Q: What does r2SCAN with half a core hole give for the O atom (of those within 4 Å) whose 1s level changes most at an O vacancy (charge +2) in amorphous InGaZnO_x (In/Ga/Zn molar ratio 5/1/3) (remark: such values missed their lab check; a learned potential made the glass; some sites aren't minima in HSE06; some sites include a lasting rearrangement of the glass)?
A: The E_centroid (O K-edge XAS, 528–548 eV, 1 eV broadening, calibrated to expt. ZnO peak, avg. of 27 sites) is 538.53 eV, the spectral centre of mass of the O K-edge absorption (528 to 548 eV, 1 eV smearing, calibrated using the measured peak of ZnO, minimum among 27 sites) is 538.01 eV, the O K-edge XANES centroid energy (max. of 27 sites, range 528–548 eV, broadening 1 eV, calibrated to the expt. ZnO peak) is 538.99 eV, the 1σ width of the distribution of O K-edge spectral centroids over 27 absorbing sites is 0.27 eV, the E_centroid (O K-edge XAS, 528–548 eV, 1 eV broadening, calibrated to expt. ZnO peak, avg. of the 6 sites bonded to 2 In + 2 Zn) is 538.43 eV and the E_centroid (O K-edge XAS, 528–548 eV, 1 eV broadening, calibrated to expt. ZnO peak, avg. of the 5 sites bonded to 3 In + 1 Zn) is 538.32 eV.

Task: estimate the DD-PBE0 on HSE06 geometries result for vanadium (V, which isn't a vacancy) on Zr's site in monoclinic ZrO2 in P21/c (charge +2, spin 1/2, about C1 symmetry, nucleus: O with 3 Zr at 2.15 to 2.22 Å and 1 O at 2.42 Å, with the most spin) (remark: a lower, rearranged state exists).
Answer: ¹⁷O hyperfine coupling (Axx + Ayy + Azz)/3 -45.1 MHz, anisotropic ¹⁷O hyperfine coupling constant b (A∥ = a + 2b) -116 MHz, ¹⁷O quadrupolar coupling constant CQ -12.3 MHz and integrated spin magnetization in the atom's Voronoi volume 0.750 electrons